{"compound": "Dy2O3", "space_group": "Ia-3", "system": "Er on Dy's site, on the 8a site with 6 O neighbours at a mean 2.28 Å", "method": "r2SCAN", "Bader charge of the Er atom (defect charge 0) [e]": 2.19}